Ta$_2$NbTiS$_8$ (Pmm2) was studied in r²SCAN+D3(BJ), where its ρ equals 5.360 g/cm³, its mean nearest-neighbor separation equals 2.456 angstrom, its cell length a equals 3.319 angstrom, its lattice constant b equals 12.26 angstrom, its lattice parameter c equals 5.780 angstrom and its avg. NN distance at the Ti site (6 neighbors) equals 2.451 angstrom.
Within r2SCAN, MoTi$_3$Si$_4$ (Pmm2) is found to have a ρ of 4.960 g/cm³, a mean nearest-neighbor separation of 2.614 angstrom, a cell length a of 3.008 angstrom, a lattice constant b of 8.140 angstrom, a lattice parameter c of 4.811 angstrom and an avg. NN distance at the Mo site (12 neighbors) of 2.748 angstrom.
Within r2SCAN, BaAgP (P-6m2) is found to have a ρ of 5.841 g/cm³, a mean nearest-neighbor separation of 2.863 angstrom, a cell length a of 4.460 angstrom, a lattice parameter c of 4.558 angstrom and an avg. NN distance at the P site (3 neighbors) of 2.575 angstrom.
La$_3$Y$_3$Mg$_2$InAl$_3$ (Imm2) was studied in r2SCAN, where its ρ equals 4.728 g/cm³, its mean nearest-neighbor separation equals 3.245 angstrom, its cell length a equals 5.358 angstrom, its lattice constant b equals 16.09 angstrom, its lattice parameter c equals 7.561 angstrom and its average distance from In to its 8 nearest neighbors equals 3.264 angstrom.